Simulation summary

| compound | space group | functional | superconducting temperature by isotropic Eliashberg theory, with spin-orbit coupling [K] |
|---|---|---|---|
| rhombohedral Nb2Ta2Ti | R-3m | isotropic Eliashberg theory in PBEsol, with spin-orbit coupling | 13.3 |